{"compound": "Mg1 O5 V2", "space_group": "Cmcm", "method": "r2SCAN+U", "magnetic moment [μB/atom]": 0.00}
{"compound": "Li2 Pt1", "space_group": "P6/mmm", "system": "(213̄0)-oriented surface", "method": "r²SCAN", "E_vac − EF [eV]": 3.18}